First-principles data

Compound & Symmetry & Functional & Work function [eV] \\
\hline
hexagonal SrLa$_{2}$Ga$_{6}$(11$\bar{2}$6) surface & #191 & r²SCAN & 3.5 \\